Simulation summary

1. ordered TiSi0.5Ge0.5 (space group P2_1/m, no. 11), (010) face, 7.3 Å film: PBEsol WF 4.0 eV
2. hafnium(III) nitride (space group P6_3/mmc, no. 194), (10-10) face, 8.2 Å film: rVV10 WF 4.1 eV; vs experiment: HfN (Fm-3m): work function 3.7 eV
3. ordered CoGe0.5Si0.5 (space group P2_1, no. 4), (100) face, 8.9 Å film: PBEsol WF 4.6 eV
4. titanium monosulphide, thin (11-20)-oriented layer, about 8 Å thick, with O for the outermost S: r2SCAN (remark: doubtful) WF 3.0 eV
5. TiMoTe4 (space group C2/m), sheet, 1 layer: LDA WF 5.3 eV
6. indium metal (space group P6_3/mmc, no. 194), (10-10) face, 5.7 Å film: PBEsol WF 4.1 eV; vs experiment: In (I4/mmm): work function 4.1 eV
7. SrZn2Ag (space group P4/mmm, no. 123), (110) face, 12.1 Å film: PBEsol WF 3.0 eV
8. ScAuGe (space group P6_3mc, no. 186), (10-10) face, 11.2 Å film: PBEsol WF 4.8 eV